First-principles data

- a-SiO2 with an OH site density of 4.1 sites/nm², (benzene)(1,3-cyclohexadiene)ruthenium adsorbed on a full inhibitor layer of bis(dimethylamino)dimethylsilane (bound by SiMe2(NMe2)2 + H* → SiC4H12N* + C2H7N; 2.1 per nm²), 1.45 nm² supercell, gas pressure 10 Pa: transition-state theory on rev-vdW-DF2//r²SCAN+rVV10 (remark: not checked against measurements; one patch of a glass that a learned potential made; the slab has a lower form; with estimated vibrations) log10 of the equilibrium fractional coverage by the intact molecule at 250 °C, ignoring reactions -8.2
- a-Al2O3 with an OH site density of 7.2 sites/nm², GaCl3 adsorbed on a full inhibitor layer of (dimethylamino)trimethylsilane (bound by SiMe3(NMe2) + H* → SiC3H9* + C2H7N; 2.7 per nm²), 1.11 nm² supercell, gas pressure 10 Pa: transition-state theory on optB88-vdW//r²SCAN+rVV10 (remark: not checked against measurements; one patch of a glass that a learned potential made; the slab has a lower form; with estimated vibrations) log10 of the equilibrium fractional coverage by the intact molecule at 250 °C, ignoring reactions -1.3
- a-Si3N4 with 4.3 NH2/nm² and 4.3 NH/nm², tetrakis(dimethylamido)hafnium adsorbed on a full inhibitor layer of dichlorodimethylsilane (bound by SiMe2Cl2 + H* → SiC2H6Cl* + HCl; 2.6 per nm²), 1.16 nm² supercell, gas pressure 10 Pa: transition-state theory on ωB97M-V//r²SCAN+rVV10 (remark: not checked against measurements; one patch of a glass that a learned potential made; the slab has a lower form; with estimated vibrations) log10 of the equilibrium fractional coverage by the intact molecule at 250 °C, ignoring reactions -7.6
- clean W(110) surface, pentakis(dimethylamido)tantalum adsorbed on a full inhibitor layer of aniline (bound by aniline → C6H6N* + ½ H2; 2.0 per nm²), less one molecule per cell,, 1.48 nm² supercell, gas pressure 10 Pa: transition-state theory on optB88-vdW//r²SCAN+rVV10 (remark: not checked against measurements; with estimated vibrations) log10 of the equilibrium fractional coverage by the intact molecule at 250 °C, ignoring reactions -3.9
- bare Ru(0001), tricarbonyl(trimethylenemethane)ruthenium adsorbed on a full inhibitor layer of 2,2,6,6-tetramethyl-3,5-heptanedione (enol) (bound by Hthd → C11H19O2* + ½ H2; 1.9 per nm²), 1.57 nm² cell, gas at 10 Pa: transition-state theory on rev-vdW-DF2//r²SCAN+rVV10 (remark: not checked against measurements; the adsorbed precursor has a lower state, perhaps behind a barrier; with estimated vibrations) log10 of the equilibrium fractional coverage by the intact molecule at 250 °C, ignoring reactions -10.0
- a-HfO2 with an OH site density of 6.7 sites/nm², (cyclopentadienyl)tris(dimethylamido)hafnium adsorbed on a full inhibitor layer of pivalic acid (bound by tBuCOOH + OH* → C5H9O2* + H2O; 3.3 per nm²), less one molecule per cell,, 1.19 nm² supercell, gas pressure 10 Pa: transition-state theory on optB88-vdW//r²SCAN+rVV10 (remark: not checked against measurements; one patch of a glass that a learned potential made; with estimated vibrations) log10 of the equilibrium fractional coverage by the intact molecule at 250 °C, ignoring reactions -2.6